DFT results

zinc blende boron nitride, H–vacancy complex (Hᵢ–V_N), charge +1, spin 1/2, about C3v symmetry, nucleus: B with 4 N at 1.56 Å, 3.12 Å from the atom with the most spin, mean of 3 alike
functional: HSE06
nuclear quadrupole coupling constant of ¹¹B: 0.20 MHz
η_EFG: 0.62
Voronoi atomic spin population ρ: 0.005 electrons
s-orbital spin population in the atom's PAW sphere: 0.001 electrons
l = 1 component of the spin population in the atom's PAW sphere: 0.002 electrons